At the DFT (r2SCAN) level, trigonal Zn₂Au₂Mg₃P₄ in P3̄m1 shows a field gradient Vzz (Au) of 49.2 ×10²¹ V/m², a field gradient's asymmetry (Au) of 0.00, a quadrupole coupling size (Au) of 651 MHz and a highest NQR line (Au) of 326 MHz. At the DFT (r2SCAN) level, orthorhombic GaIrB in Cmcm shows a field gradient Vzz (Ir) of -16.1 ×10²¹ V/m², a field gradient's asymmetry (Ir) of 0.36, a quadrupole coupling size (Ir) of 318 MHz and a highest NQR line (Ir) of 162 MHz. At the DFT (r2SCAN) level, orthorhombic ZnSr in Cmcm shows a field gradient Vzz (Sr) of -2.16 ×10²¹ V/m², a field gradient's asymmetry (Sr) of 0.76, a quadrupole coupling size (Sr) of 15.9 MHz, a highest NQR line (Sr) of 2.53 MHz, a field gradient Vzz (Zn) of -3.40 ×10²¹ V/m² and a field gradient's asymmetry (Zn) of 0.46. At the DFT (r2SCAN) level, rhombohedral Zn₃Au₂Cu₂ in R3̄m shows a field gradient Vzz (Au) of 2.81 ×10²¹ V/m² and a field gradient's asymmetry (Au) of 0.00. According to r²SCAN+rVV10, rhombohedral PtNiSr₂ in R3m has a field gradient Vzz (Pt) of 8.62 ×10²¹ V/m² and a field gradient's asymmetry (Pt) of 0.00. According to DFT (r2SCAN), tetragonal Ga₃Os in P4₂/mnm has a field gradient Vzz (Os) of -4.91 ×10²¹ V/m², a field gradient's asymmetry (Os) of 0.10, a quadrupole coupling size (Os) of 102 MHz and a highest NQR line (Os) of 51.1 MHz. At the DFT (r2SCAN) level, orthorhombic Al₂MgSr₈ in Immm shows a field gradient Vzz (Mg) of 1.46 ×10²¹ V/m², a field gradient's asymmetry (Mg) of 0.65, a quadrupole coupling size (Mg) of 7.04 MHz, a highest NQR line (Mg) of 1.97 MHz, a field gradient Vzz (Al) of -1.40 ×10²¹ V/m² and a field gradient's asymmetry (Al) of 0.29. At the r²SCAN+rVV10 level, orthorhombic SnAu₂CaSe₄ in I222 shows a field gradient Vzz (Au) of -44.2 ×10²¹ V/m² and a field gradient's asymmetry (Au) of 0.02. According to DFT (r2SCAN), tetragonal Ir₄NbCa₂Ge₃ in P4̄m2 has a field gradient Vzz (Nb) of -0.16 ×10²¹ V/m². At the r²SCAN+rVV10 level, rhombohedral Au₂Li₂RbSb₂ in R3̄m shows a field gradient Vzz (Au) of 23.5 ×10²¹ V/m². According to DFT (r2SCAN), tetragonal SnAu₂Pd₅ in I4/mmm has a field gradient Vzz (Au) of 2.65 ×10²¹ V/m², a field gradient's asymmetry (Au) of 0.00, a quadrupole coupling size (Au) of 35.1 MHz and a highest NQR line (Au) of 17.5 MHz. At the DFT (r2SCAN) level, trigonal Zn₆IrSr₂ in P3̄m1 shows a field gradient Vzz (Ir) of -1.49 ×10²¹ V/m² and a field gradient's asymmetry (Ir) of 0.00. According to DFT (r2SCAN), orthorhombic Au₃Pt₂Sr₈ in Cmmm has a field gradient Vzz (Pt) of -2.78 ×10²¹ V/m² and a field gradient's asymmetry (Pt) of 0.72. According to DFT (r2SCAN), tetragonal AuRuV in P4/nmm has a field gradient Vzz (Au) of -0.25 ×10²¹ V/m², a field gradient's asymmetry (Au) of 0.00, a quadrupole coupling size (Au) of 3.27 MHz and a highest NQR line (Au) of 1.64 MHz. According to DFT (r2SCAN), tetragonal AuAgLaGe₂ in I4̄m2 has a field gradient Vzz (Au) of -8.58 ×10²¹ V/m², a field gradient's asymmetry (Au) of 0.00, a quadrupole coupling size (Au) of 113 MHz and a highest NQR line (Au) of 56.7 MHz. At the DFT (r2SCAN) level, orthorhombic Sn₃Pt₂La₃ in Cmcm shows a field gradient Vzz (Pt) of 16.0 ×10²¹ V/m² and a field gradient's asymmetry (Pt) of 0.26. According to DFT (r2SCAN), Ta5Nb4Ir in P4/mmm has a field gradient Vzz (Ir) of -31.2 ×10²¹ V/m², a field gradient's asymmetry (Ir) of 0.00, a quadrupole coupling size (Ir) of 615 MHz and a highest NQR line (Ir) of 307 MHz. According to DFT (r2SCAN), Ni2Ir in I4/mmm has a field gradient Vzz (Ir) of 3.52 ×10²¹ V/m² and a field gradient's asymmetry (Ir) of 0.00. At the DFT (r2SCAN) level, Ba8MgIn2 in C2/m shows a field gradient Vzz (Mg) of 0.35 ×10²¹ V/m², a field gradient's asymmetry (Mg) of 0.54, a quadrupole coupling size (Mg) of 1.70 MHz, a highest NQR line (Mg) of 0.486 MHz, a field gradient Vzz (In) of -6.55 ×10²¹ V/m² and a field gradient's asymmetry (In) of 0.65. According to DFT (r2SCAN), Cu2HgSiSeS3 in Cm has a field gradient Vzz (Hg) of 15.8 ×10²¹ V/m² and a field gradient's asymmetry (Hg) of 0.56. According to DFT (r2SCAN), tetragonal AuCuHf in I4mm has a field gradient Vzz (Au) of -4.95 ×10²¹ V/m², a field gradient's asymmetry (Au) of 0.00, a quadrupole coupling size (Au) of 65.5 MHz and a highest NQR line (Au) of 32.7 MHz. At the DFT (r2SCAN) level, rhombohedral Pt₆Sr₂SiB in R3̄m shows a field gradient Vzz (Pt) of -21.0 ×10²¹ V/m² and a field gradient's asymmetry (Pt) of 0.02. At the r²SCAN+rVV10 level, monoclinic OsBaO₄Br in C2/m shows a field gradient Vzz (Os) of 21.3 ×10²¹ V/m² and a field gradient's asymmetry (Os) of 0.15. According to r²SCAN+rVV10, CsLiHg2Cl6 in R-3 has a field gradient Vzz (Hg) of 3.34 ×10²¹ V/m², a field gradient's asymmetry (Hg) of 0.00, a quadrupole coupling size (Hg) of 31.3 MHz and a highest NQR line (Hg) of 15.6 MHz.